Computed values

Np2Co2In [P4/mbm] by DFT-r2SCAN → formation energy -0.12 eV per atom
Ac3Ni2AlO9 [P-3m1] by r²SCAN+U → formation energy -2.87 eV per atom
AuLaBaTe2Se [Cmcm, no. 63] by r²SCAN+rVV10 → formation energy -1.62 eV per atom
In3Mg3Y2 [Pmmm, no. 47] by DFT-r2SCAN → formation energy -0.43 eV per atom
YbBr3 [R-3, no. 148] by r²SCAN+rVV10 → formation energy -1.87 eV per atom [measured: formation enthalpy -775 kJ/mol (298 K)]
ReFr2Cl6 [Fm-3m, no. 225] by r²SCAN+rVV10 → formation energy -1.69 eV per atom
Al2Zn3Te6 [R3, no. 146] by r²SCAN+rVV10 → formation energy -0.53 eV per atom
AlOF [Pmmn, no. 59] by r²SCAN+rVV10 → formation energy -3.54 eV per atom
B2TeO6 [P21/c, no. 14] by DFT-r2SCAN → formation energy -1.71 eV per atom
Sr2MgAl [P4/mmm] by DFT-r2SCAN → formation energy -0.09 eV per atom
RuBaNa2F8 [P2/m, no. 10] by DFT-r2SCAN → formation energy -2.87 eV per atom
CuCoZr4 [P4/mmm, no. 123] by DFT-r2SCAN → formation energy -0.16 eV per atom
AgPt3Ca4 [R-3m, no. 166] by DFT-r2SCAN → formation energy -0.80 eV per atom
TaPdB [Cmcm] by DFT-r2SCAN → formation energy -0.67 eV per atom
CaFe2O10As2 [C2/m, no. 12] by r²SCAN+U → formation energy -1.63 eV per atom
CrBF4Cl [C2/m, no. 12] by r²SCAN+U+rVV10 → formation energy -2.58 eV per atom
Ba3GeO5 [I4/mcm, no. 140] by DFT-r2SCAN → formation energy -2.74 eV per atom
Sc4SbAsTe2 [P2/m, no. 10] by DFT-r2SCAN → formation energy -1.36 eV per atom
Ni2LaCaGe4 [Amm2, no. 38] by DFT-r2SCAN → formation energy -0.68 eV per atom
Ba2ZnSbAs [P21/m] by r²SCAN+rVV10 → formation energy -1.09 eV per atom
Pu2Br5 [P21/m, no. 11] by r²SCAN+rVV10 → formation energy -1.94 eV per atom
ordered Ga0.5Al0.5Bi [R3m, no. 160] by r²SCAN+rVV10 → formation energy 0.02 eV per atom
RhIrPt14 [Amm2] by DFT-r2SCAN → formation energy 0.05 eV per atom
Sr2Cu4Zn3Ga [P-4m2] by DFT-r2SCAN → formation energy -0.17 eV per atom
Y2Au2Si3 [Cmcm] by DFT-r2SCAN → formation energy -0.73 eV per atom
Ga3MgSr2Ge4 [P-4m2, no. 115] by DFT-r2SCAN → formation energy -0.38 eV per atom
Cu4HfSc2Ge4 [Immm, no. 71] by DFT-r2SCAN → formation energy -0.55 eV per atom
CoMnCaC2 [I-4m2, no. 119] by DFT-r2SCAN → formation energy -0.06 eV per atom
UCs3I6 [P42/m, no. 84] by r²SCAN+U → formation energy -1.63 eV per atom
ordered Ba0.75Sr0.25Cl2 [I4/mmm, no. 139] by r²SCAN+rVV10 → formation energy -2.99 eV per atom
KSbF6 [Ia-3, no. 206] by DFT-r2SCAN → formation energy -2.77 eV per atom
Cd2PtO4 [Pbam] by DFT-r2SCAN → formation energy -1.06 eV per atom